According to r2SCAN+rVV10, Al-site Cd (Cd_Al) in monoclinic Al2InScN4 (C2/m, monoclinic) (1 in 8) has a net spin moment of the cell of 0.996 μB and a largest spin moment on one atom of 0.136 μB.

At the DFT (r2SCAN) level, the (10-10) face of MAX-phase AlTi2N (7.7 Å film) shows a work function of 4.0 eV.

At the r2SCAN+rVV10 level, the (100) face of tetragonal OsCeSi3 (I4mm, tetragonal) (6.2 Å film) shows a work function of 4.3 eV.

At the DFT (PBEsol) level, a neutral Al-on-Mg antisite defect (Al_Mg) (8-fold site) in tetragonal AlSc5Mg4 (P4/mmm, tetragonal) (40-atom cell, from the pure elements) shows a defect formation energy of -1.0 eV.

At the r2SCAN+rVV10 level, O-site F (F_O) in rhombohedral double perovskite IrLaBa2O6 (1 in 18) (remark: doubtful: it includes the strain energy of another functional's geometry) shows a substitution energy of -1.3 eV.

According to DFT (PBEsol), the (101) face of tetragonal Au4Nb (I4/m, tetragonal) (10.5 Å film) has a surface energy of 1.6 J/m2.

At the rVV10 level, Ta-site Bi (Bi_Ta) in hexagonal VWTa2S8 (P-6m2, hexagonal) (1 in 6) shows a substitution energy of 4.8 eV.

According to OFR2, a neutral Mg-site vacancy (V_Mg) (14-fold site) in rhombohedral Ag3Mg4Ge (R-3m, rhombohedral) (32-atom cell) has a density of states within about 0.4 eV of the Fermi level of 0.285 states/eV per atom.